{"formula": "CoPtF6", "sg": "R-3", "case": "-1.6% biaxial strain in the (10-10) plane", "xc": "SevenNet-l3i5 (machine-learned potential)", "energy relative to the unstrained cell [meV/atom]": 1.365, "mean in-plane stress, positive in tension [GPa]": -1.032}
{"formula": "V5Sn", "sg": "Cmmm", "xc": "PET-MAD-S 1.6 (machine-learned potential)", "energy of formation [eV/atom]": -0.1}
{"formula": "SrCa2SiCl2", "sg": "Immm", "case": "on the lattice of SrPb2SiCl2", "xc": "HLE17", "theoretical smallest direct gap [eV]": 0.612}
{"formula": "Cu3NiAl8", "sg": "Pm-3m", "xc": "MS-B86bl", "energy of formation [eV/atom]": -0.3}
{"formula": "TaCo2Al", "sg": "P4/mmm", "xc": "PET-OMat-S (machine-learned potential)", "lowest optical phonon at the zone centre (negative if imaginary) [cm⁻¹]": 137.8}
{"formula": "MnTa₂Ti", "sg": "P4/mmm", "xc": "r²SCAN", "remark": "without LO-TO splitting", "top optical phonon [cm-1]": 277}
{"formula": "HgMg₂S₃", "sg": "Cc", "xc": "PBEsol+D3", "mean electron mass [m_e]": 0.21}
{"formula": "In₂Pd", "sg": "I4/mcm", "case": "-1.6% biaxial strain in the (100) plane", "xc": "GGA-PBEsol", "lowest optical phonon at the zone centre (negative if imaginary) [cm⁻¹]": 76.46}
{"formula": "VZrSe₄", "sg": "C2/m", "xc": "r²SCAN+rVV10", "theoretical band gap [eV]": 0.0}
{"formula": "ScGaInP₃", "sg": "P6₃mc", "xc": "GAM", "volume [Å³/atom]": 25}
{"formula": "stannite CdCu₂SiTe₄", "case": "+1% biaxial strain in the (110) plane", "xc": "HISS+SOC", "theoretical band gap [eV]": 1.3}
{"formula": "ZnCd₂MgS₄", "sg": "P4̄2m", "xc": "r²SCAN", "energy of formation [eV/atom]": -1.1}